potassium thiotellurite [P2$_{1}$/c] | r²SCAN | bulk modulus 13 GPa
Zr$_{3}$Ba$_{4}$O$_{10}$ [I4/mmm] | r²SCAN+rVV10 | volume 16 Å³/atom
InLa$_{3}$Te$_{6}$ [P2$_{1}$/m] | r²SCAN+rVV10 | static permittivity 28
Nb$_{4}$ZnLi$_{2}$O$_{12}$ [P1] | r²SCAN | bulk modulus 120 GPa
double perovskite IrCuLa$_{2}$O$_{6}$ [P2$_{1}$/c] | Meep, on r²SCAN | contrast of the mask's dense lines 99.9 % | mask's difference in best focus between two pitches 15.5 nm
MnNiCuO$_{4}$ [P4$_{3}$22] | r²SCAN+U | calculated Kane energy of the transition across the least direct gap 0.12 eV | calculated height of the onset of absorption above the band gap 0.15 eV | birefringence at 589 nm 0.306 | refractive index at 589 nm 2.89
Th$_{3}$BaAs$_{4}$ [R-3m] | r²SCAN+rVV10 | net moment 0.0 μB/atom
Fe$_{3}$Zr$_{2}$Ge [P6$_{3}$/mmc] | r²SCAN | energy of formation -0.4 eV/atom
Sn$_{2}$InI$_{5}$(213) surface [I4/mcm] | r²SCAN+rVV10 (remark: perhaps lowered by a distortion) | surface energy 0.2 J/m2
Sc5SbTe4 [R-3m] | r²SCAN | ratio of the second-greatest to the greatest of the three principal plasma energies 1 | share of sunlight that a flat surface absorbs 60 % | transmittance of daylight through a film 10 nm thick 56 % | plasmonic quality −ε1/ε2 at 633 nm 0.00 | reflectance at 633 nm 33 % | contrast of the reflectance between polarisations at 633 nm 1 points
GeTa$_{2}$O$_{6}$ [C2/c] | r²SCAN | electronic permittivity by r2SCAN 5.38
Y$_{8}$Si$_{11}$ [Imm2] | r²SCAN | energy of formation -0.8 eV/atom